Computed values

rutile germanium dioxide, Pt interstitial defect, under the most favourable growth conditions for the dopant, Δμ_Pt = 0 eV relative to the elemental phase by r2SCAN with HSE06 band edges (remark: a lower state may be missing; an unsure finite-size correction; not checked against measurements) -> formation energy with Fermi level at valence band top (charge +4) -0.39 eV, formation energy with Fermi level at valence band top (charge +3) 1.17 eV
InAlP2 (P-4m2), interstitial Mn, in the growth that favours it most, with chemical potentials relative to the elements of -0.58 eV for Mn by r2SCAN with HSE06 band edges (remark: a lower state may be missing; not checked against measurements) -> formation energy with Fermi level at valence band top (charge +2) -0.47 eV, formation energy with Fermi level at valence band top (charge +1) 0.95 eV, formation energy with Fermi level at valence band top (charge 0) 2.91 eV, formation energy with Fermi level at valence band top (charge -1) 5.26 eV, formation energy with Fermi level in mid gap 1.79 eV
ordered AlSb0.75As0.25 (P-43m), O interstitial defect, alloy with ordered site occupancies, growth conditions best suited to forming the defect, μ_O − μ_O(elemental) = -5.29 eV by r2SCAN+rVV10 with HSE06 band edges (remark: a lower state may be missing; the defect may not keep this charge in a larger cell; not checked against measurements) -> formation energy with Fermi level at valence band top (charge +2) 3.30 eV